DFT results

| formula | system | functional | remark | thermochemical threshold energy at 0 K [eV] |
|---|---|---|---|---|
| gas-phase dissociative electron attachment e⁻ + Si(NMe2)3(OiPr) → Si(NMe2)2(OiPr) + NMe2⁻ | - | ωB97M-V//ωB97X-D3(BJ) | not checked against measurements | 3.92 |
| gas-phase dissociative ionization e⁻ + GaH2(NEt2) → GaH2 + NEt2⁺ (rearranged) + 2 e⁻ | - | ωB97M-V//ωB97X-D3(BJ) | not checked against measurements | 8.44 |
| ion-pair production in the gas phase (e + MoCl3(NH2) → MoCl3⁺ + NH2⁻ + e) | - | ωB97M-V//ωB97X-D3(BJ) | not checked against measurements | 11.45 |
| the gas-phase dissociative electron attachment e⁻ + TeCl → Te + Cl⁻ | - | PBE0-D3(BJ)//ωB97X-D3(BJ) | not checked against measurements | -0.80 |
| gas-phase ion-pair formation e⁻ + WCl5(OMe2) → WCl5⁻ + Me2O⁺ + e⁻ | - | ωB97M-V//ωB97X-D3(BJ) | not checked against measurements | 7.00 |
| reaction N2F4(g) + e⁻ → NF2⁺(g) + NF2(g) + 2e⁻ | parent molecule: tetrafluorohydrazine | r²SCAN-D4//ωB97X-D3(BJ) | - | 12.26 |
| gas-phase dissociative ionization e⁻ + Cu(acac)(OH2) → Cu(acac)⁺ + H2O + 2 e⁻ | acac: acetylacetonato | B2GP-PLYP-D3(BJ)//ωB97X-D3(BJ) | not checked against measurements; the double hybrid and the other functionals disagree | 9.10 |
| gas-phase DEA pathway from HNCO to the fragment anion NH⁻ and its neutral counterpart CO | parent molecule: isocyanic acid | PBE0-D3(BJ)//ωB97X-D3(BJ) | not checked against measurements | 3.82 |
| gas-phase dissociative ionization e⁻ + MoCl(OEt) → Mo(OEt)⁺ + Cl + 2 e⁻ | - | B2GP-PLYP-D3(BJ)//ωB97X-D3(BJ) | not checked against measurements | 11.30 |
| the gas-phase dissociative electron attachment e⁻ + POF3 → POF2⁻ + F | - | r²SCAN-D4//ωB97X-D3(BJ) | not checked against measurements | 2.87 |
| the gas-phase dissociative electron attachment e⁻ + WFCl → WCl⁻ + F | - | PBE0-D3(BJ)//ωB97X-D3(BJ) | not checked against measurements; a ground state's spin is unsure | 4.29 |
| the gas-phase ion-pair formation e⁻ + FeF(CO)2 → FeF(CO)⁻ + CO⁺ + e⁻ | - | CCSD(T)//ωB97X-D3(BJ) | not checked against measurements; a ground state's spin is unsure; spin-contaminated | 13.19 |
| dissociative electron attachment to gas-phase TiH3(SH) producing TiH3⁻ and SH | - | ωB97M-V//ωB97X-D3(BJ) | not checked against measurements; unsure, as CCSD(T) disagrees | 1.89 |
| gas-phase dissociative electron attachment e⁻ + Zn(NEt2) → Zn + NEt2⁻ | - | PBE0-D3(BJ)//ωB97X-D3(BJ) | not checked against measurements | -0.16 |
| the gas-phase dissociative electron attachment e⁻ + TiO(OH)2 → Ti(OH)2 + O⁻ | - | PBE0-D3(BJ)//ωB97X-D3(BJ) | not checked against measurements | 5.24 |
| dissociative electron attachment to gas-phase FeI(CO)3 yielding Fe(CO)3⁻ + I | - | PBE0-D3(BJ)//ωB97X-D3(BJ) | not checked against measurements; a ground state's spin is unsure | 0.92 |
| gas-phase dissociative electron attachment e⁻ + Hf(EtCp)(NMe2)2 → Hf(EtCp)(NMe2)⁻ + NMe2 | - | PBE0-D3(BJ)//ωB97X-D3(BJ) | not checked against measurements | 3.62 |
| gas-phase DI process e⁻ + Ir(CO)3 → 2e⁻ + Ir(CO)2⁺ + CO | - | ωB97M-V//ωB97X-D3(BJ) | not checked against measurements; a ground state's spin is unsure | 9.68 |
| dissociative electron capture by gaseous WOCl to give WCl + O⁻ | - | CCSD(T)//ωB97X-D3(BJ) | not checked against measurements; some of this molecule's thresholds have a large triples correction | 6.23 |
| gas-phase dissociative ionization e⁻ + PhEt → C8H9⁺ (SMILES C[CH]c1ccccc1) + H + 2 e⁻ | parent molecule: ethylbenzene | CCSD(T)//ωB97X-D3(BJ) | - | 10.55 |
| the gas-phase dissociative electron attachment e⁻ + SiMe3(NHtBu) → SiMe3 + NHtBu⁻ | - | B2GP-PLYP-D3(BJ)//ωB97X-D3(BJ) | not checked against measurements | 3.61 |
| the gas-phase dissociative ionization e⁻ + InMe2(CH2SiMe3) → InMe2 + CH2SiMe3⁺ (rearranged) + 2 e⁻ | - | B2GP-PLYP-D3(BJ)//ωB97X-D3(BJ) | not checked against measurements | 9.24 |
| the gas-phase dissociative ionization e⁻ + TaO2Cl → TaOCl + O⁺ + 2 e⁻ | - | CCSD(T)//ωB97X-D3(BJ) | not checked against measurements; a ground state's spin is unsure; lacks the spin-orbit correction | 20.50 |
| gas-phase ion-pair formation e⁻ + SbH2(OEt) → SbH(OEt)⁺ + H⁻ + e⁻ | - | r²SCAN-D4//ωB97X-D3(BJ) | not checked against measurements | 9.64 |